Calculated properties

Q: What does r²SCAN give for In₆AlPAs₆ (Cm) (ε_biax = +1% in the (010) plane)?
A: The distance from arsenic to the furthest atom in its first coordination sphere is 2.670 Å and the strain along the (010) plane normal is -0.649 %.

Q: What does r²SCAN give for Ag₃As (Pmm2) (ε_biax = -1% in the (001) plane)?
A: The distance from arsenic to the furthest atom in its first coordination sphere is 3.029 Å and the strain along the (001) plane normal is 1.453 %.

Task: estimate the GGA-PBE result for ordered In₀.₂₅Ga₀.₇₅As (Cm) (ε_biax = +0.8% in the (100) plane).
Answer: distance from arsenic to the furthest atom in its first coordination sphere 2.646 Å and strain along the (100) plane normal -0.329 %

Task: estimate the LDA result for HfTiOs₂As₂ (Amm2).
Answer: distance from arsenic to the furthest atom in its first coordination sphere 2.818 Å